First-principles data

DFT (r2SCAN) gives LaCu$_5$Si (P$\bar{6}$2m) a theoretical energy band gap of 0.0 eV.